AcSBr (space group #129), uniaxially strained by +1.2% along [001] by vdW-DF2 => volume 34.6 Å3/atom